zinc blende boron nitride, nearest-neighbor Si(B)–V(N) pair, charge -1, spin 1/2, about C1 symmetry, nucleus: B with 4 N at 1.54 to 1.57 Å, 2.48 Å from the atom with the most spin by r²SCAN on HSE06 geometries -> nuclear quadrupole coupling constant of ¹¹B -0.14 MHz, net unpaired spin inside the atomic Voronoi polyhedron 0.015 electrons